With GGA-PBEsol, we obtain for Rb2TeS2 in Cmc21 (+3% biaxial strain in the (001) plane, other dimensions held) a lowest optical phonon at the zone centre (negative if imaginary) of 39.23 cm⁻¹.
With GGA-PBEsol, we obtain for Zr3N4 (zirconium(IV) nitride) in R-3m ((0001)-plane biaxial strain: -1.6%) a calculated smallest direct gap of 1.118 eV. Experimentally, unstrained Zr3N4 (cubic (c-Zr3N4), I-43d) has a band gap of 1.6 eV.
Calculations on BiSbS2Te in P2/m with HSE06+D3(BJ) yield a shear modulus (Hill average) of 25.34 GPa, a Young's modulus (Hill average) of 63.38 GPa, a highest zone-centre vibration of the computed cell of 269.6 cm⁻¹ and a Poisson's ratio (Hill average) of 0.251.
Calculations on Ba4AsI5 in C2/m with rev-vdW-DF2 yield a volume of 49 Å³ per atom.